Simulation summary

According to SevenNet-0 (machine-learned potential), Fe3PtPdNi (Amm2) (uniaxially strained by -0.8% along [100]) has a strain energy of 0.412 meV per atom and a uniaxial stress (tension positive) of -1.274 GPa. At the mBJ level, Mn2OSe (P-4m2) shows a largest on-site spin moment of 4.089 Bohr magnetons. At the MACE-MPA-0 (machine-learned potential) level, Hg2SSe (P3m1) ((0001) plane strained biaxially by -2.4%) (remark: without LO-TO splitting) shows a highest-frequency Γ mode without LO–TO splitting of 230 cm-1. According to PET-OMAD-S (machine-learned potential), MgZnS2 (P-4m2) has a mean atomic volume of 21 Å3/atom. According to PBE0, cubic antiperovskite Ba3NAs (under uniaxial strain of +1% in the [111] direction, other dimensions fixed) has a computed band gap of 0.9 eV. According to PBE, AlTaO4 (aluminum tantalate) (I4_1md) ((001) plane strained biaxially by +1.5%) has a directionally averaged hole effective mass (harmonic mean) of 2.141 mₑ, a strain energy of 5.111 meV per atom and a mean in-plane stress (negative in compression) of 5.349 GPa. According to PBEsol, InGaAsSb (Pmm2) has a distance from As to its farthest first-shell neighbor of 2.646 Å. According to PBEsol+D3(BJ), GaAl2As3 (I-4m2) (remark: doubtful) has a CBM effective mass of 0.31 mₑ. At the PBEsol level, Sr2ZrNbO6 (P4/mmm) (at 3 GPa) shows a relative change in volume ΔV/V0 of -1.645 %. According to PBE+U, Ba4Sc2Fe2O9 (Fmmm) has a net magnetization of 0.0 μ_B/atom. According to r2SCAN, SrAl2TiO6 (I-42m) has a frequency of the lowest Γ-point optical mode (negative values denote imaginary frequencies) of -319.6 cm-1. According to MEAM (force field), hcp Li (P63/mmc) (+2% uniaxial strain along [11-20], other dimensions held) (remark: without LO-TO splitting) has a highest-frequency Γ mode without LO–TO splitting of 247 cm-1. According to PET-OMat-S (machine-learned potential), RuNi (R-3m) has a mean atomic volume of 13 Å3/atom. According to PBE, Ti4ZnPbC2 (P-6m2) (uniaxially strained by -3% along [11-20]) (remark: doubtful: the average over energy may be far from the value at the Fermi level itself, and can even change the other way) has a density of states within about 0.2 eV of the Fermi energy of 0.475 states/eV per atom. At the PET-OMat-S (machine-learned potential) level, MgZn2PSb (P4mm) shows an elastic modulus C11 of 67.67 GPa, an elastic modulus C12 of 19.22 GPa, an elastic modulus C13 of 24.87 GPa, an elastic modulus C33 of 62.78 GPa and an elastic modulus C44 of -39.21 GPa. According to PBEsol, ε-cobalt monosilicide (uniaxially strained by -1% along [001]) has a crystallographic density Dx of 6.820 g/cc, a mean nearest-neighbor separation of 2.302 Å, a smallest first-neighbour distance of silicon of 2.302 Å, a distance from Si to its farthest first-shell neighbor of 2.729 Å and a mean transverse normal strain of 0.288 %. In the lab, unstrained CoSi (P213) shows a density of 6.582 g/cm³ (X-ray).